Q: What does PBEsol give for Pca21-phase HfO₂ doped with 12.5% Y and 6.25% Ge (cation-site basis) and containing 3.12% compensating O vacancies (O-site basis) (zero stress, single Hf₂₆Y₄Ge₂O₆₂ SQS cell, homogeneous polarization switching with polar and spacer layers interchanged) (remark: not checked against measurements)?
A: The energy barrier to polarisation reversal, ΔE_b is 37.8 meV per formula unit, the relative energy of the reversed state (initial state = 0, dopants not redistributed) is 16.7 meV per formula unit and the spontaneous polarization P_s (half the switched charge along c) is 41.8 μC/cm2.

Task: estimate the r²SCAN+rVV10 result for W-doped polar orthorhombic (Pca2_1) Hf₀.₅Zr₀.₅O₂ with W on 12.5% of the cation sites and compensating vacancies on 6.25% of the cation sites (stress-free, one Zr₁₄Hf₁₂W₄O₆₄ SQS, homogeneous ferroelectric reversal along the tetragonal-mediated path) (remark: not checked against measurements; the polar phase is strongly distorted; the tetragonal structure is distorted).
Answer: energy barrier to polarisation reversal, ΔE_b 68.1 meV per formula unit, relative energy of the reversed state (initial state = 0, dopants not redistributed) 24.1 meV per formula unit and spontaneous polarization P_s (half the switched charge along c) 37.7 μC/cm2

Task: estimate the HSE06 on r²SCAN+rVV10 geometries result for wurtzite-type GaN with scandium substituted on 16.7% of the cation sites (film orientation (0001), +2% biaxial strain, single quasi-random Ga₄₀Sc₈N₄₈ supercell, lowest unconstrained path located for switching 48 formula units) (remark: not checked against measurements).
Answer: energy barrier to polarisation reversal, ΔE_b 87.0 meV per formula unit

Q: What does HSE06 on r²SCAN+rVV10 geometries give for wurtzite-type GaN with scandium substituted on 66.7% of the cation sites (stress-free, one Sc₃₂Ga₁₆N₄₈ SQS, most favourable unconstrained ferroelectric reversal path identified in a cell of 48 f.u.) (remark: not checked against measurements)?
A: The energy barrier to polarisation reversal, ΔE_b is 6.9 meV per formula unit.